{"compound": "Nb at the Σ3 (112)[1-10] symmetric tilt grain boundary in fcc Rh", "system": "one solute atom per 0.71 nm²", "method": "PBEsol", "remark": "only its sign in r2SCAN was checked against measurements", "Rice-Wang ΔW_sep per solute, no solute migration to a better surface site after cleavage (< 0 embrittling) [eV]": 0.07}
{"compound": "Au at the Mo(110)/TiN(001) coincidence interface", "system": "one solute atom per 0.84 nm², matched at 12:10 surface cells, rotated by 26.2°, TiN strained by -1.9% and -4.1%", "method": "r2SCAN", "remark": "this method missed its lab check; an idealized interface, with no sites tried inside the TiN; the fracture surfaces are metastable", "Rice-Wang change in work of separation per solute atom, solute on the Mo fracture surface (negative if embrittling) [eV]": -1.33, "segregation-induced change in ideal work of fracture per unit area, solute ending up on the Mo fracture surface [J m-2]": -0.25}
{"compound": "S at the coincidence interface of Ru(0001) with Ta-terminated WC-type TaN(0001)", "system": "one solute atom per 1.01 nm², matched at 16:13 surface cells, rotated by 13.9°, TaN strained by 2.2% and 2.2%", "method": "r2SCAN", "remark": "this method missed its lab check; an idealized interface, with no sites tried inside the TaN; the host has moments that may be an artifact; the conductor would break within itself first", "ΔW_sep per solute atom (Rice-Wang), solute on the TaN fracture surface, negative for embrittlement [eV]": -4.30, "areal change in work of separation caused by the solute (negative if embrittling), solute on the TaN fracture surface [J m-2]": -0.68}
{"compound": "Zn segregant at the N-terminated Rh(111)/TiN(111) coincidence interface", "system": "one solute atom per 1.00 nm², matched at 16:13 surface cells, rotated by 13.9°, TiN strained by -0.4% and -0.4%", "method": "RPBE", "remark": "the same calculation in r2SCAN missed its lab check; an idealized interface, with no sites tried inside the TiN", "ΔW_sep per solute atom (Rice-Wang), solute on the TiN fracture surface, negative for embrittlement [eV]": 0.54}
{"compound": "Ti substituting for Al at the coincidence interface of NiAl(110) with N-terminated wurtzite AlN(000-1)", "system": "one solute atom per 0.93 nm², matched at 8:11 surface cells, rotated by 12.4°, AlN strained by 3.7% and -2.7%", "method": "r2SCAN", "remark": "this method missed its lab check; an idealized interface, with no sites tried inside the AlN; the conductor would break within itself first", "ΔW_sep per solute atom (Rice-Wang), solute on the NiAl fracture surface, negative for embrittlement [eV]": 0.53, "areal change in work of separation caused by the solute (negative if embrittling), solute on the NiAl fracture surface [J m-2]": 0.09}
{"compound": "Mo segregant at the N-terminated Cu(111)/WC-type TaN(0001) coincidence interface", "system": "one solute atom per 0.66 nm², matched at 4:3 surface cells, rotated by 30°, TaN strained by -0.6% and -0.6%", "method": "PBEsol", "remark": "the same calculation in r2SCAN missed its lab check; an idealized interface, with no sites tried inside the TaN; the two sides sheared, so it depends on the coverage; the fracture surfaces are metastable", "ΔW_sep per solute atom (Rice-Wang), solute on the TaN fracture surface, negative for embrittlement [eV]": -0.75}
{"compound": "Si at the coincidence interface of Rh(111) with β-Si3N4(0001)", "system": "one solute atom per 1.56 nm², matched at 25:3 surface cells, rotated by 30°, Si3N4 strained by 2% and 2%", "method": "RPBE", "remark": "the same calculation in r2SCAN missed its lab check; an idealized interface, with no sites tried inside the Si3N4; the fracture surfaces are metastable; includes a transfer of charge that parted faces wouldn't have", "ΔW_sep per solute atom (Rice-Wang), solute on the Si3N4 fracture surface, negative for embrittlement [eV]": 1.96}
{"compound": "Ti substituting for Si at the coincidence interface of tetragonal MoSi2(110) with Ti-terminated TiN(111)", "system": "one solute atom per 0.71 nm², matched at 4:9 surface cells, rotated by 0.1°, TiN strained by 0.9% and 0.6%", "method": "RPBE", "remark": "the same calculation in r2SCAN missed its lab check; an idealized interface, with no sites tried inside the TiN; the conductor would break within itself first", "ΔW_sep per solute atom (Rice-Wang), solute on the TiN fracture surface, negative for embrittlement [eV]": 1.47}
{"compound": "Si at the coincidence interface of Cu(111) with Ti(0001)", "system": "one solute atom per 0.66 nm², matched at 4:3 surface cells, rotated by 30°, Ti strained by -0.6% and -0.6%", "method": "RPBE", "remark": "the same calculation in r2SCAN missed its lab check; an idealized interface, with no sites tried inside the Ti; the conductor would break within itself first", "Rice-Wang change in work of separation per solute atom, solute on the Cu fracture surface (negative if embrittling) [eV]": 0.07}
{"compound": "Co_Si at the (113) twin boundary in C54 TiSi2", "system": "one solute atom per 0.72 nm², with a the shortest axis and c the longest", "method": "RPBE", "remark": "not checked against measurements; the fracture surfaces are metastable; a lower, rearranged form isn't counted; may depend strongly on the coverage", "Rice-Wang ΔW_sep per solute, no solute migration to a better surface site after cleavage (< 0 embrittling) [eV]": 0.85}
{"compound": "Co segregant at the O-terminated Ir(111)/SiO2(0001) coincidence interface (SiO2 as α-quartz)", "system": "one solute atom per 0.83 nm², matched at 13:4 surface cells, rotated by 13.9°, SiO2 strained by -0.4% and -0.4%", "method": "PBEsol", "remark": "the same calculation in r2SCAN missed its lab check; an idealized interface, with no sites tried inside the SiO2; the partner has distorted; the fracture surfaces are metastable; the bare oxygen-rich face may have a lower form", "Rice-Wang change in work of separation per solute atom, solute on the Ir fracture surface (negative if embrittling) [eV]": -0.10}
{"compound": "molybdenum substituting for copper at the (211) twin boundary in θ-CuAl2", "system": "one solute atom per 0.74 nm²", "method": "r2SCAN", "remark": "not checked against measurements; may depend strongly on the coverage", "Rice-Wang ΔW_sep per solute, no solute migration to a better surface site after cleavage (< 0 embrittling) [eV]": 0.12, "W_sep(segregated) − W_sep(clean), as-cleaved solute position [J m-2]": 0.03, "free-surface segregation energy ΔE_seg^FS in CuAl2, relative to the solute on a substitutional bulk site, with the solute where cleavage leaves it (negative = segregation favored) [eV]": -0.67}
{"compound": "Zr segregated at the Σ3 (112)[1-10] symmetric tilt grain boundary in fcc Al", "system": "one solute atom per 0.78 nm²", "method": "r2SCAN", "remark": "only its sign was checked against measurements; may depend on the cell's size", "free-surface minus interface segregation energy per solute atom (Rice-Wang, negative = embrittling), with the most stable site on either fracture surface [eV]": 0.69, "work of separation with solute minus that without, per area (solute at the most stable site of either fracture surface) [J m-2]": 0.14}
{"compound": "Ru at the Σ5 (210)[001] symmetric tilt grain boundary in bcc W", "system": "one solute atom per 0.90 nm²", "method": "r2SCAN", "remark": "only its sign was checked against measurements", "free-surface minus interface segregation energy per solute atom (Rice-Wang, negative = embrittling), with the most stable site on either fracture surface [eV]": -0.36, "work of separation with solute minus that without, per area (solute at the most stable site of either fracture surface) [J m-2]": -0.06}
{"compound": "Zn segregant at the O-terminated Mo(110)/SiO2(0001) coincidence interface (SiO2 as α-quartz)", "system": "one solute atom per 1.19 nm², matched at 17:6 surface cells, rotated by 4.7°, SiO2 strained by -0.9% and -4.3%", "method": "RPBE", "remark": "the same calculation in r2SCAN missed its lab check; an idealized interface, with no sites tried inside the SiO2; the partner has distorted; the conductor would break within itself first; the fracture surfaces are metastable; the bare oxygen-rich face may have a lower form", "Rice-Wang change in work of separation per solute atom, solute on the Mo fracture surface (negative if embrittling) [eV]": -1.62}
{"compound": "Mo segregant at the Ti-terminated Ir(111)/TiN(111) coincidence interface", "system": "one solute atom per 1.02 nm², matched at 16:13 surface cells, rotated by 13.9°, TiN strained by 0.8% and 0.8%", "method": "PBEsol", "remark": "the same calculation in r2SCAN missed its lab check; an idealized interface, with no sites tried inside the TiN; the conductor would break within itself first", "Rice-Wang change in work of separation per solute atom, solute on the Ir fracture surface (negative if embrittling) [eV]": -0.40}
{"compound": "interfacial Cu replacing Si in the CSL-matched B20 CoSi(001)/TaN(0001) interface with Ta-terminated WC-type TaN", "system": "one solute atom per 1.54 nm², matched at 8:21 surface cells, rotated by 0°, TaN strained by -0.5% and -1.5%", "method": "r2SCAN", "remark": "this method missed its lab check; an idealized interface, with no sites tried inside the TaN; r2SCAN probably overstates its magnetism; the host has moments that may be an artifact; the interface was relaxed in a higher electronic state; the conductor would break within itself first", "ΔW_sep per solute atom (Rice-Wang), solute on the CoSi fracture surface, negative for embrittlement [eV]": 0.54, "areal change in work of separation caused by the solute (negative if embrittling), solute on the CoSi fracture surface [J m-2]": 0.06}
{"compound": "Sb at the (10-12)[1-210] symmetric tilt grain boundary in hcp Ru", "system": "one solute atom per 0.69 nm²", "method": "PBEsol", "remark": "only its sign in r2SCAN was checked against measurements", "free-surface minus interface segregation energy per solute atom (Rice-Wang, negative = embrittling), with the most stable site on either fracture surface [eV]": -3.12}
{"compound": "Ru at a Si site of the [001] Σ5 (310) symmetric tilt grain boundary in C1 (CaF2-type) NiSi2", "system": "one solute atom per 0.92 nm²", "method": "r2SCAN", "remark": "not checked against measurements; may depend strongly on the coverage; the fracture surfaces are metastable; the cut leaves faces that lie above the crystal's plain ones", "free-surface minus interface segregation energy per solute atom (Rice-Wang, negative = embrittling), with the most stable site on either fracture surface [eV]": 0.64, "work of separation with solute minus that without, per area (solute at the most stable site of either fracture surface) [J m-2]": 0.11, "ΔE_seg,surf vs substitutional site in bulk NiSi2, most stable site on either fracture surface, negative if bound [eV]": 0.20}
{"compound": "sodium at the coincidence-lattice interface of copper (111) with the (0001) face of β-phase Si3N4", "system": "one solute atom per 0.50 nm², matched at 9:1 surface cells, rotated by 0°, Si3N4 strained by -0.3% and -0.3%", "method": "RPBE", "remark": "the same calculation in r2SCAN missed its lab check; an idealized interface, with no sites tried inside the Si3N4; the conductor would break within itself first; the fracture surfaces are metastable; includes a transfer of charge that parted faces wouldn't have", "ΔW_sep per solute atom (Rice-Wang), solute on the Si3N4 fracture surface, negative for embrittlement [eV]": -1.65}
{"compound": "P substituting for W at the tetragonal WSi2(110)/Ta-terminated WC-type TaN(0001) coincidence interface", "system": "one solute atom per 0.71 nm², matched at 4:9 surface cells, rotated by 0.2°, TaN strained by 3.1% and 2.3%", "method": "RPBE", "remark": "the same calculation in r2SCAN missed its lab check; an idealized interface, with no sites tried inside the TaN; the conductor would break within itself first", "ΔW_sep per solute atom (Rice-Wang), solute on the TaN fracture surface, negative for embrittlement [eV]": -3.22}
{"compound": "Mo on the W site at the coincidence interface between tetragonal WSi2(110) and Ti-terminated TiN(111)", "system": "one solute atom per 0.71 nm², matched at 4:9 surface cells, rotated by 0.2°, TiN strained by 1.2% and 0.4%", "method": "PBEsol", "remark": "the same calculation in r2SCAN missed its lab check; an idealized interface, with no sites tried inside the TiN; the conductor would break within itself first", "ΔW_sep per solute atom (Rice-Wang), solute on the WSi2 fracture surface, negative for embrittlement [eV]": -0.10}
{"compound": "Co substituting for Mo at the coincidence interface of tetragonal MoSi2(110) with Si-terminated 3C-SiC(111)", "system": "one solute atom per 0.71 nm², matched at 4:9 surface cells, rotated by 0.1°, SiC strained by -2% and -2.3%", "method": "PBEsol", "remark": "the same calculation in r2SCAN missed its lab check; an idealized interface, with no sites tried inside the SiC", "ΔW_sep per solute atom (Rice-Wang), solute on the MoSi2 fracture surface, negative for embrittlement [eV]": -0.41}
{"compound": "Ti substituting for Si at the coincidence interface of tetragonal WSi2(110) with Si-terminated 3C-SiC(111)", "system": "one solute atom per 0.71 nm², matched at 4:9 surface cells, rotated by 0.2°, SiC strained by -1.7% and -2.5%", "method": "r2SCAN", "remark": "this method missed its lab check; an idealized interface, with no sites tried inside the SiC", "ΔW_sep per solute atom (Rice-Wang), solute on the WSi2 fracture surface, negative for embrittlement [eV]": 0.21, "areal change in work of separation caused by the solute (negative if embrittling), solute on the WSi2 fracture surface [J m-2]": 0.05}
{"compound": "substitutional Mn on the Ni sublattice at the NiAl(110)/bcc Ta(110) coincidence interface", "system": "one solute atom per 0.70 nm², matched at 2:3 surface cells, rotated by 0°, Ta strained by 0.1% and 0.1%", "method": "PBEsol", "remark": "the same calculation in r2SCAN missed its lab check; an idealized interface, with no sites tried inside the Ta; the conductor would break within itself first", "ΔW_sep per solute atom (Rice-Wang), solute on the NiAl fracture surface, negative for embrittlement [eV]": 0.39}
{"compound": "Ag at the coincidence interface of Cu(111) with two sheets of 2H-MoS2", "system": "one solute atom per 1.04 nm², matched at 19:12 surface cells, rotated by 6.6°, MoS2 strained by -0.2% and -0.2%", "method": "RPBE+D4", "remark": "the same calculation in r2SCAN missed its lab check; an idealized interface, with no sites tried inside the MoS2; includes a transfer of charge that parted faces wouldn't have", "ΔW_sep per solute atom (Rice-Wang), solute on the MoS2 fracture surface, negative for embrittlement [eV]": 1.73}
{"compound": "La segregated at the Σ3 (111)[1-10] symmetric tilt grain boundary in fcc Cu", "system": "one solute atom per 0.66 nm²", "method": "RPBE", "remark": "only its sign in r2SCAN was checked against measurements", "free-surface minus interface segregation energy per solute atom (Rice-Wang, negative = embrittling), with the most stable site on either fracture surface [eV]": -2.60}
{"compound": "Mn at the coincidence interface of Ir(111) with cubic (3C) SiC(111) terminated by Si", "system": "one solute atom per 0.77 nm², matched at 4:3 surface cells, rotated by 30°, SiC strained by 1.9% and 1.9%", "method": "r2SCAN", "remark": "this method missed its lab check; an idealized interface, with no sites tried inside the SiC; the conductor would break within itself first; includes a transfer of charge that parted faces wouldn't have", "ΔW_sep per solute atom (Rice-Wang), solute on the SiC fracture surface, negative for embrittlement [eV]": 1.25, "areal change in work of separation caused by the solute (negative if embrittling), solute on the SiC fracture surface [J m-2]": 0.26}
{"compound": "Σ3 (112)[1-10] symmetric tilt CSL boundary in CsCl-type IrAl with Al substituted by Ni", "system": "one solute atom per 0.88 nm²", "method": "RPBE", "remark": "not checked against measurements", "free-surface minus interface segregation energy per solute atom (Rice-Wang, negative = embrittling), with the most stable site on either fracture surface [eV]": 0.89}
{"compound": "interstitial F at the coincidence interface of Si-terminated NiSi2(111) with O-terminated α-quartz SiO2(0001)", "system": "one solute atom per 0.88 nm², matched at 7:4 surface cells, rotated by 19.1°, SiO2 strained by 2.4% and 2.4%", "method": "r2SCAN", "remark": "this method missed its lab check; an idealized interface, with no sites tried inside the SiO2; the partner has distorted; the conductor would break within itself first; the bare oxygen-rich face may have a lower form", "ΔW_sep per solute atom (Rice-Wang), solute on the NiSi2 fracture surface, negative for embrittlement [eV]": -0.03, "areal change in work of separation caused by the solute (negative if embrittling), solute on the NiSi2 fracture surface [J m-2]": -0.01}
{"compound": "Zn substituting for Al at the Σ5 (310)[001] symmetric tilt grain boundary in RhAl with the CsCl structure", "system": "one solute atom per 0.84 nm²", "method": "PBEsol", "remark": "not checked against measurements", "free-surface minus interface segregation energy per solute atom (Rice-Wang, negative = embrittling), with the most stable site on either fracture surface [eV]": -0.01}
{"compound": "Al substituting for Mo at the tetragonal MoSi2(110)/N-terminated WC-type TaN(0001) coincidence interface", "system": "one solute atom per 0.71 nm², matched at 4:9 surface cells, rotated by 0.1°, TaN strained by 2.8% and 2.5%", "method": "PBEsol", "remark": "the same calculation in r2SCAN missed its lab check; an idealized interface, with no sites tried inside the TaN; a lower, rearranged form isn't counted; the fracture surfaces are metastable", "ΔW_sep per solute atom (Rice-Wang), solute on the MoSi2 fracture surface, negative for embrittlement [eV]": -0.44}